Simulation summary

Formula & Case & Method & Remark & Result \\
\hline
gaseous RuH(OH)Cl2(CO)2 & - & ωB97X-D3(BJ) & - & permanent electric dipole moment (μ) 3.80 D \\
gaseous SbCl2(OiPr) & name: dichloro(isopropoxo)antimony & ωB97M-V without VV10//ωB97X-D3(BJ) & - & magnitude of the dipole moment 1.56 D \\
gaseous BMe3(thf) & name: trimethyl(tetrahydrofuran)boron & ωB97M-V without VV10//ωB97X-D3(BJ) & - & magnitude of the dipole moment 4.63 D \\
gaseous W(NHSi(OSiH3)3)Cl4 & - & ωB97X-D3(BJ) & - & permanent electric dipole moment (μ) 1.34 D \\
gaseous Sn(CH3)2I2 & - & ωB97X-D3(BJ) & - & permanent electric dipole moment (μ) 3.06 D \\
gaseous Pt(N(CH3)2)(CH3)(cod) & cod: 1,5-cyclooctadiene & ωB97X-D3(BJ) & - & permanent electric dipole moment (μ) 3.65 D \\
gaseous Ni(CH3CH(CH3)O)(tmeda)Cl & tmeda: tetramethylethylenediamine & ωB97X-D3(BJ) & - & permanent electric dipole moment (μ) 6.50 D \\
gaseous MnCp(CO)(NH3) & name: ammine(carbonyl)(cyclopentadienyl)manganese & ωB97M-V without VV10//ωB97X-D3(BJ) & a ground state's spin is unsure & magnitude of the dipole moment 5.59 D \\
gaseous Ti2(C8H13O3)2(OiPr)6 (C8H13O3 has SMILES CC([O-])=CC(=O)OC(C)(C)C) & from the crystal with space group P-1, 2 formula units per primitive cell, hypothetical packing copied from the Zr analogue & rev-vdW-DF2 & - & net dipole moment 0.70 D; mean Ti–O bond distance 1.984 Å; average bridged Ti–Ti distance 3.215 Å \\
gaseous RhHBrCl(CO) & - & ωB97X-D3(BJ) & - & permanent electric dipole moment (μ) 1.06 D \\
gaseous Zn(C12H28NP2Te2)2 (C12H28NP2Te2 has SMILES CC(C)P(=[Te])(N=P([Te-])(C(C)C)C(C)C)C(C)C) & from the P21/c crystal, 4 f.u. per primitive cell & rev-vdW-DF2 & - & net dipole moment 0.01 D; mean Zn–Te bond distance 2.660 Å \\
gaseous Yb2(dme)2(C3HF6O)6 (C3HF6O has SMILES [O-]C(C(F)(F)F)C(F)(F)F) & from the P21/c crystal, 2 f.u. per primitive cell, disorder replaced by an ordered model & rev-vdW-DF2 & - & net dipole moment 0.00 D; mean Yb–O bond distance 2.237 Å; average bridged Yb–Yb distance 3.698 Å \\
gaseous AsH(NEt2)2 & name: bis(diethylamino)arsine & ωB97M-V without VV10//ωB97X-D3(BJ) & - & magnitude of the dipole moment 1.19 D \\
gaseous Mn(C5H4I)(CO)3 (C5H4I has SMILES Ic1cc[cH-]c1) & from the crystal with space group P212121, 4 formula units per primitive cell & rev-vdW-DF2 & - & net dipole moment 3.98 D; harmonic frequency of the softest vibrational mode 8 1/cm; mean Mn–C bond distance 2.007 Å \\
gaseous InH2Cl & - & ωB97X-D3(BJ) & - & permanent electric dipole moment (μ) 2.86 D \\
gaseous Ti(N(CH3)2)2(SiCl3)Cl & - & ωB97X-D3(BJ) & - & permanent electric dipole moment (μ) 5.24 D \\
gaseous Hf(NH2)Cp2Cl & - & ωB97X-D3(BJ) & - & permanent electric dipole moment (μ) 3.68 D \\
gaseous Rh(SiHCl2)(CO)4 & - & ωB97X-D3(BJ) & - & permanent electric dipole moment (μ) 3.04 D \\
gaseous triplet Ru(C2H5)Cl4I & - & ωB97X-V & spin-contaminated; a species has a lower, rearranged form; a species is a high-lying triplet, not what would really form & permanent electric dipole moment (μ) 2.62 D \\
gaseous S(NEtMe)2 & name: bis(ethylmethylamido)sulfur & ωB97M-V without VV10//ωB97X-D3(BJ) & - & magnitude of the dipole moment 2.16 D \\
gaseous PtH(CH2CHCH2)2(GeH3) & - & ωB97X-D3(BJ) & - & permanent electric dipole moment (μ) 3.31 D \\
gaseous W(CH3N(CH3)NH)Br4 & - & ωB97X-D3(BJ) & - & permanent electric dipole moment (μ) 8.12 D \\
gaseous P(SiMe3)Cl2 & name: dichloro(trimethylsilyl)phosphine & ωB97M-V without VV10//ωB97X-D3(BJ) & - & magnitude of the dipole moment 2.76 D \\
gaseous Sc(CH3)3 & - & ωB97X-D3(BJ) & - & permanent electric dipole moment (μ) 0.57 D \\